Simulation summary

Crystal  Symmetry  System  Functional  Substitution energy E_sub [eV]
CrPtPd₆  P4/mmm  gallium dopant on a platinum site, substitution level 1/4  SevenNet-0 (machine-learned potential)  -1.87
Ga4PAs2Sb  P-4m2  S substituting for As, 1 in 8  SevenNet-0 (machine-learned potential)  -0.32